Compound, System, Theory, Remark, Result
clean copper (111) surface, "reaction HfCp(NMe2)3 → Hf(C5H5)(NMe2)2* + NMe2* (HfCp(NMe2)3 = (cyclopentadienyl)tris(dimethylamido)hafnium) at a full inhibitor layer of CF3COOH (bound by CF3COOH → C2O2F3* + ½ H2; 6.1 per nm²), less one molecule per cell,, 1.48 nm² cell, gas at 10 Pa", transition-state theory on rev-vdW-DF2//r2SCAN+rVV10, "not checked against measurements; a surface atom is drawn up, over an unknown barrier; from a constrained structure, not a true saddle; the adsorbed precursor is ionized, so this holds only at about one per cell; the inhibitors move aside, over an unknown barrier; the product can fall back, so it assumes a further step that takes 1 s; with estimated vibrations", "base-10 logarithm of the per-site net rate in s⁻¹ at 150 °C, assuming no competing reactions -17.2; base-10 logarithm of the per-site net rate in s⁻¹ at 250 °C, assuming no competing reactions -17.2; base-10 logarithm of the per-site net rate in s⁻¹ at 350 °C, assuming no competing reactions -17.2"
amorphous SiO2 with 4.1 OH per nm², "reaction O-H* + AlMe2(OiPr) → O-AlMe(OiPr)* + CH4 (AlMe2(OiPr) = isopropoxodimethylaluminium) at a full inhibitor layer of acetic acid (bound by AcOH + OH* → C2H3O2* + H2O; 3.4 per nm²), less one molecule per cell,, 1.45 nm² cell, gas at 10 Pa", transition-state theory on optB88-vdW//r2SCAN+rVV10, not checked against measurements; one patch of a glass that a learned potential made; the slab has a lower form; with estimated vibrations, "base-10 logarithm of the per-site net rate in s⁻¹ at 150 °C, assuming no competing reactions 4.0; base-10 logarithm of the per-site net rate in s⁻¹ at 250 °C, assuming no competing reactions 3.7; base-10 logarithm of the per-site net rate in s⁻¹ at 350 °C, assuming no competing reactions 2.8"
"Ru(0001), with a full layer of H in fcc hollows", "reaction HfCp(NMe2)3 → Hf(C5H5)(NMe2)2* + NMe2* (HfCp(NMe2)3 = (cyclopentadienyl)tris(dimethylamido)hafnium), 1.01 nm² cell, gas at 10 Pa", transition-state theory on optB88-vdW//r2SCAN+rVV10, "r2SCAN+rVV10 missed its lab check on sticking probabilities; a lower path may exist; a lower, reacted state exists; another reaction may be faster; crowded by its periodic images; the product can fall back, so it assumes a further step that takes 1 s; with estimated vibrations", "base-10 logarithm of the per-site net rate in s⁻¹ at 150 °C, assuming no competing reactions -16.0; base-10 logarithm of the per-site net rate in s⁻¹ at 250 °C, assuming no competing reactions -15.9; base-10 logarithm of the per-site net rate in s⁻¹ at 350 °C, assuming no competing reactions -15.9; base-10 logarithm of the per-site net rate in s⁻¹ at 450 °C, assuming no competing reactions -15.8"
clean tungsten (110) surface, "reaction HfCp(NMe2)3 → C11H22HfN3* + H* (by C-H scission; HfCp(NMe2)3 = (cyclopentadienyl)tris(dimethylamido)hafnium) at a full inhibitor layer of butanoic acid (bound by nPrCOOH → C4H7O* + O* + ½ H2; 4.0 per nm²), 1.48 nm² cell, gas at 10 Pa", transition-state theory on optB88-vdW//r2SCAN+rVV10, "not checked against measurements; a product has no bond to the surface, and might desorb; assumes that the H is carried off; with estimated vibrations", "base-10 logarithm of the per-site net rate in s⁻¹ at 150 °C, assuming no competing reactions -2.9; base-10 logarithm of the per-site net rate in s⁻¹ at 250 °C, assuming no competing reactions -3.7; base-10 logarithm of the per-site net rate in s⁻¹ at 350 °C, assuming no competing reactions -4.2"
a-MoO3 with 4.1 OH/nm² (Mo native oxide model), "reaction O-H* + MoCl5 → O-MoCl4* + HCl (with that O pulled off the surface), 1.46 nm² cell, gas at 10 Pa", transition-state theory on r2SCAN+rVV10, "this method missed its lab check on sticking probabilities; an upper limit; from a constrained structure, not a true saddle; one patch of a glass that a learned potential made; other bonds change too; with estimated vibrations", "base-10 logarithm of the per-site net rate in s⁻¹ at 150 °C, assuming no competing reactions 1.9; base-10 logarithm of the per-site net rate in s⁻¹ at 250 °C, assuming no competing reactions 1.4; base-10 logarithm of the per-site net rate in s⁻¹ at 350 °C, assuming no competing reactions 1.1; base-10 logarithm of the per-site net rate in s⁻¹ at 450 °C, assuming no competing reactions 0.9"
clean molybdenum (110) surface, "reaction hexyne → C6H9* + H* (by C-H scission; hexyne = 3-hexyne), 1.12 nm² cell, gas at 10 Pa", transition-state theory on rev-vdW-DF2//r2SCAN+rVV10, this method missed its lab check on sticking probabilities; assumes that the H is carried off, "base-10 logarithm of the per-site net rate in s⁻¹ at 150 °C, assuming no competing reactions 4.5; base-10 logarithm of the per-site net rate in s⁻¹ at 250 °C, assuming no competing reactions 4.4; base-10 logarithm of the per-site net rate in s⁻¹ at 350 °C, assuming no competing reactions 4.4; base-10 logarithm of the per-site net rate in s⁻¹ at 450 °C, assuming no competing reactions 4.3"
amorphous Ta2O5 surface bearing 4.7 OH groups per nm², "reaction Mo(cht)(CO)3 → Mo(cht)(CO)2* + CO (Mo(cht)(CO)3 = tricarbonyl(cycloheptatriene)molybdenum), 1.27 nm² cell, gas at 10 Pa", transition-state theory on r2SCAN+rVV10, this method missed its lab check on sticking probabilities; one patch of a glass that a learned potential made; other bonds change too; the slab has a lower form, "base-10 logarithm of the per-site net rate in s⁻¹ at 150 °C, assuming no competing reactions -6.3; base-10 logarithm of the per-site net rate in s⁻¹ at 250 °C, assuming no competing reactions -4.8; base-10 logarithm of the per-site net rate in s⁻¹ at 350 °C, assuming no competing reactions -4.5; base-10 logarithm of the per-site net rate in s⁻¹ at 450 °C, assuming no competing reactions -4.2"
amorphous TiO2 surface bearing 4.1 OH groups per nm², "reaction O-[C5H13O2Si]* + Hf(NMe2)4 → O-Hf(NMe2)3* + [C5H13O2Si]NMe2* (Hf(NMe2)4 = tetrakis(dimethylamido)hafnium) at a full inhibitor layer of trimethoxy(propyl)silane (bound by Si(nPr)(OMe)3 + H* → SiC5H13O2* + CH4O; 2.0 per nm²), less one molecule per cell,, 1.46 nm² cell, gas at 10 Pa", transition-state theory on rev-vdW-DF2//r2SCAN+rVV10, "not checked against measurements; an unconfirmed saddle; one patch of a glass that a learned potential made; other bonds change too; the product can fall back, so it assumes a further step that takes 1 s; with estimated vibrations", "base-10 logarithm of the per-site net rate in s⁻¹ at 150 °C, assuming no competing reactions -14.6; base-10 logarithm of the per-site net rate in s⁻¹ at 250 °C, assuming no competing reactions -14.8; base-10 logarithm of the per-site net rate in s⁻¹ at 350 °C, assuming no competing reactions -15.5"
amorphous Al2O3 with 7.2 OH per nm², "reaction EtOH → OEt* + H* (by O-H scission; EtOH = ethanol), 1.11 nm² cell, gas at 10 Pa", transition-state theory on ωB97M-V//r2SCAN+rVV10, "r2SCAN+rVV10 missed its lab check on sticking probabilities; one patch of a glass that a learned potential made; the product can fall back, so it assumes a further step that takes 1 s; the product is barely a minimum; the slab has a lower form; with estimated vibrations", "base-10 logarithm of the per-site net rate in s⁻¹ at 150 °C, assuming no competing reactions -7.2; base-10 logarithm of the per-site net rate in s⁻¹ at 250 °C, assuming no competing reactions -8.2; base-10 logarithm of the per-site net rate in s⁻¹ at 350 °C, assuming no competing reactions -9.0; base-10 logarithm of the per-site net rate in s⁻¹ at 450 °C, assuming no competing reactions -9.6"
amorphous HfO2 with 6.7 OH per nm², "reaction O-H* + HfCp(NMe2)3 → O-Hf(C5H5)(NMe2)2* + HNMe2 (HfCp(NMe2)3 = (cyclopentadienyl)tris(dimethylamido)hafnium) at a full inhibitor layer of methanesulfonic acid (bound by MeSO3H + OH* → CH3SO3* + H2O; 4.2 per nm²), 1.19 nm² cell, gas at 10 Pa", transition-state theory on optB88-vdW//r2SCAN+rVV10, "not checked against measurements; a higher saddle may lie on the way; a product has no bond to the surface, and might desorb; a surface atom is drawn up, over an unknown barrier; an unconfirmed saddle; one patch of a glass that a learned potential made; with estimated vibrations", "base-10 logarithm of the per-site net rate in s⁻¹ at 150 °C, assuming no competing reactions -29.4; base-10 logarithm of the per-site net rate in s⁻¹ at 250 °C, assuming no competing reactions -25.2; base-10 logarithm of the per-site net rate in s⁻¹ at 350 °C, assuming no competing reactions -22.3"
a-Si3N4 surface bearing 4.3 NH2 groups and 4.3 NH groups per nm², "reaction N-H* + Mo(NtBu)2(NMe2)2 → N-Mo(NtBu)2(NMe2)* + HNMe2 (Mo(NtBu)2(NMe2)2 = bis(tert-butylimido)bis(dimethylamido)molybdenum) at a full inhibitor layer of acetylacetone (enol) (bound by Hacac + NH2* → C5H7O2* + NH3; 3.4 per nm²), less one molecule per cell,, 1.16 nm² cell, gas at 10 Pa", transition-state theory on optB88-vdW//r2SCAN+rVV10, "not checked against measurements; crowded by its periodic images; from a constrained structure, not a true saddle; its edge-sharing tetrahedra may be unusually reactive; one patch of a glass that a learned potential made; the slab has a lower form; with estimated vibrations", "base-10 logarithm of the per-site net rate in s⁻¹ at 150 °C, assuming no competing reactions -30.9; base-10 logarithm of the per-site net rate in s⁻¹ at 250 °C, assuming no competing reactions -26.0; base-10 logarithm of the per-site net rate in s⁻¹ at 350 °C, assuming no competing reactions -22.6"
pristine TiN(100), "reaction ethanedithiol → C2H5S2* + H* (by S-H scission, on the surface's metal atoms; ethanedithiol = 1,2-ethanedithiol), 1.16 nm² cell, gas at 10 Pa", transition-state theory on r2SCAN+rVV10, this method missed its lab check on sticking probabilities; a structure isn't fully relaxed; assumes that the H is carried off; its electronic state is in doubt; with estimated vibrations, "base-10 logarithm of the per-site net rate in s⁻¹ at 150 °C, assuming no competing reactions 4.4; base-10 logarithm of the per-site net rate in s⁻¹ at 250 °C, assuming no competing reactions 4.4; base-10 logarithm of the per-site net rate in s⁻¹ at 350 °C, assuming no competing reactions 4.2; base-10 logarithm of the per-site net rate in s⁻¹ at 450 °C, assuming no competing reactions 3.8"
bare Pt(111), "reaction Ru(tmm)(CO)3 → C7H5O3Ru* + H* (by C-H scission; Ru(tmm)(CO)3 = tricarbonyl(trimethylenemethane)ruthenium) at a full inhibitor layer of acetylacetone (enol) (bound by Hacac → C5H7O2* + ½ H2; 2.4 per nm²), 1.67 nm² cell, gas at 10 Pa", transition-state theory on rev-vdW-DF2//r2SCAN+rVV10, not checked against measurements; assumes that the H is carried off; with estimated vibrations, "base-10 logarithm of the per-site net rate in s⁻¹ at 150 °C, assuming no competing reactions -28.7; base-10 logarithm of the per-site net rate in s⁻¹ at 250 °C, assuming no competing reactions -23.6; base-10 logarithm of the per-site net rate in s⁻¹ at 350 °C, assuming no competing reactions -20.1"
clean cobalt (0001) surface, "reaction WCl5 → WCl4* + Cl*, 0.84 nm² cell, gas at 10 Pa", transition-state theory on r2SCAN+rVV10, "this method missed its lab check on sticking probabilities; its electronic state is in doubt; the product can fall back, so it assumes a further step that takes 1 s", "base-10 logarithm of the per-site net rate in s⁻¹ at 150 °C, assuming no competing reactions 4.1; base-10 logarithm of the per-site net rate in s⁻¹ at 250 °C, assuming no competing reactions 3.9; base-10 logarithm of the per-site net rate in s⁻¹ at 350 °C, assuming no competing reactions 3.5; base-10 logarithm of the per-site net rate in s⁻¹ at 450 °C, assuming no competing reactions 3.1"
bare C54-phase TiSi2(001), "reaction Hf(OtBu)4 → C16H35HfO4* + H* (by C-H scission; Hf(OtBu)4 = tetrakis(tert-butoxo)hafnium), 1.57 nm² cell, gas at 10 Pa", transition-state theory on optB88-vdW//r2SCAN+rVV10, r2SCAN+rVV10 missed its lab check on sticking probabilities; assumes that the H is carried off; the slab has a lower form; with estimated vibrations, "base-10 logarithm of the per-site net rate in s⁻¹ at 150 °C, assuming no competing reactions 3.2; base-10 logarithm of the per-site net rate in s⁻¹ at 250 °C, assuming no competing reactions 4.0; base-10 logarithm of the per-site net rate in s⁻¹ at 350 °C, assuming no competing reactions 4.0; base-10 logarithm of the per-site net rate in s⁻¹ at 450 °C, assuming no competing reactions 4.0"
AlN(0001) with 75% of the surface Al atoms bearing NH2 and 25% bearing NH3, "reaction N-H* + MoO2Cl2 → N-MoO2Cl* + HCl, 1.00 nm² cell, gas at 10 Pa", transition-state theory on r2SCAN+rVV10, this method missed its lab check on sticking probabilities; a higher saddle may lie on the way; a lower path may exist; includes a surface proton's move; other bonds change too; the adsorbed by-product has given its proton to another atom; the polar slab has an unscreened field; the saddle may be that of another motion, "base-10 logarithm of the per-site net rate in s⁻¹ at 150 °C, assuming no competing reactions -1.0; base-10 logarithm of the per-site net rate in s⁻¹ at 250 °C, assuming no competing reactions -1.2; base-10 logarithm of the per-site net rate in s⁻¹ at 350 °C, assuming no competing reactions -1.3; base-10 logarithm of the per-site net rate in s⁻¹ at 450 °C, assuming no competing reactions -1.3"
"hydroxylated m-ZrO2(-111), bridging OH coverage 4.5 nm⁻²", "reaction O-H* + Ru(EtCp)2 → O-Ru(EtCp)* + EtCpH (Ru(EtCp)2 = bis(ethylcyclopentadienyl)ruthenium) at a full inhibitor layer of trimethoxy(propyl)silane (bound by Si(nPr)(OMe)3 + H* → SiC5H13O2* + CH4O; 2.3 per nm²), less one molecule per cell,, 1.33 nm² cell, gas at 10 Pa", transition-state theory on r2SCAN+rVV10, not checked against measurements; with estimated vibrations, "base-10 logarithm of the per-site net rate in s⁻¹ at 150 °C, assuming no competing reactions -23.5; base-10 logarithm of the per-site net rate in s⁻¹ at 250 °C, assuming no competing reactions -19.3; base-10 logarithm of the per-site net rate in s⁻¹ at 350 °C, assuming no competing reactions -16.5"
"NiSi(010) without adsorbates, in the Pnma convention that takes b as the shortest axis", "reaction [C4H9S]* + HfCl4 → Cl* + [C4H9S]HfCl3* at a full inhibitor layer of butanethiol (bound by BuSH → C4H9S* + H*; 4.4 per nm²), 1.13 nm² cell, gas at 10 Pa", transition-state theory on optB88-vdW//r2SCAN+rVV10, "not checked against measurements; other bonds change too; the product can fall back, so it assumes a further step that takes 1 s; the slab has a lower form; with estimated vibrations", "base-10 logarithm of the per-site net rate in s⁻¹ at 150 °C, assuming no competing reactions -3.4; base-10 logarithm of the per-site net rate in s⁻¹ at 250 °C, assuming no competing reactions -5.3; base-10 logarithm of the per-site net rate in s⁻¹ at 350 °C, assuming no competing reactions -6.5"
"Cu2O(100) with 5.6 bridging OH per nm² (a model of copper's native oxide), carrying the product of O-H* + RuO4 → O-RuO3(OH)*", "reaction RuO3(OH)* + H2 → (RuO3(OH)·H2)* (with its H-H bond parted), 1.43 nm² cell, gas at 10 Pa", transition-state theory on r2SCAN+rVV10, not checked against measurements; the precursor's own reaction is doubtful, "base-10 logarithm of the per-site net rate in s⁻¹ at 150 °C, assuming no competing reactions -4.0; base-10 logarithm of the per-site net rate in s⁻¹ at 250 °C, assuming no competing reactions -2.7; base-10 logarithm of the per-site net rate in s⁻¹ at 350 °C, assuming no competing reactions -1.8; base-10 logarithm of the per-site net rate in s⁻¹ at 450 °C, assuming no competing reactions -1.2"
"amorphous WO3 with 4.1 OH per nm² (a model of tungsten's native oxide), carrying the product of O-H* + MoO2Cl2 → O-MoO2Cl* + HCl", "reaction MoO2Cl* + H2 → (MoO2Cl·H2)* (with its H-H bond parted), 1.46 nm² cell, gas at 10 Pa", transition-state theory on optB88-vdW//r2SCAN+rVV10, "not checked against measurements; a spin crossing wasn't calculated; one patch of a glass that a learned potential made; the path was followed in a higher electronic state; the precursor's own reaction is doubtful; the product can fall back, so it assumes a further step that takes 1 s; with estimated vibrations", "base-10 logarithm of the per-site net rate in s⁻¹ at 150 °C, assuming no competing reactions -18.1; base-10 logarithm of the per-site net rate in s⁻¹ at 250 °C, assuming no competing reactions -14.2; base-10 logarithm of the per-site net rate in s⁻¹ at 350 °C, assuming no competing reactions -12.6; base-10 logarithm of the per-site net rate in s⁻¹ at 450 °C, assuming no competing reactions -12.3"